First-principles data

Mg₂HfNi (space group Cmcm, #63)
functional: r2SCAN
formation energy: -0.2 eV/atom